Simulation summary

Task: estimate the strained cells' stresses (r2SCAN) result for orthorhombic Be₂N₃P in Cmc2₁.
Answer: longitudinal modulus used as AMSET input 491 GPa

Q: What does Ziman's formula (on r2SCAN's electron-phonon coupling, with PBEsol's spin-orbit correction) give for tetragonal AgHf₂Re in P4/mmm?
A: The temperature coefficient of the phonon-limited resistivity at 300 K (r2SCAN, with any spin-orbit correction) is 0.348 % per K.